First-principles data

| Compound | Symmetry | System | Functional | Remark | Formation enthalpy [eV/atom] |
|---|---|---|---|---|---|
| Hg₂Mg₂S₃Te | Cm | - | LDA | doubtful: it includes the strain energy of another functional's geometry | -0.7 |
| Ca₄HgSn₂ | R3̄m | - | PET-OMat-S (machine-learned potential) | - | -0.6 |
| Au₂AlGaS₄ | I222 | - | HSE06+D3(BJ) | doubtful: it includes the strain energy of another functional's geometry | -0.7 |
| Nb₃S₂ | I4/mmm | - | rVV10 | - | -0.8 |
| KHCO₃ (potassium hydrogen carbonate) | P1̄ | - | TM | doubtful: it includes the strain energy of another functional's geometry | -1.6 |
| Sr₂RuAuZn₆ | C2/m | - | r²SCAN | - | -0.2 |
| CaCo₃SiGe₃O₁₂ | R3̄ | - | HSE06 | - | -1.9 |
| TaNbV₂C₃ | R3m | - | RPA@r2SCAN | - | -0.5 |
| Ga₂Al₂BAs₅ | P1 | P1-ordered, unlike-pair fraction 53% | HSE06 | - | -0.4 |
| Sr₈InN₄ | R3̄m | - | PET-OMAD-S (machine-learned potential) | - | -0.6 |
| Ge₃Si₄C₅ | P3m1 | - | GGA-PBEsol | - | 0.6 |
| Zn₄BiSe₂Cl | I4/mmm | - | rSCAN | doubtful: it includes the strain energy of another functional's geometry | -0.3 |
| RuCo3Al4 | P4/mmm | - | optPBE-vdW | - | -0.6 |
| ZrNbC2 | P-3m1 | - | PET-OMat-S (machine-learned potential) | - | -0.7 |
| La₄NiPdSn₈ | Cm | - | MACE-MPA-0 (machine-learned potential) | - | -0.7 |
| ErOs₂ | Fd3̄m | - | PET-OMat-S (machine-learned potential) | - | -0.3 |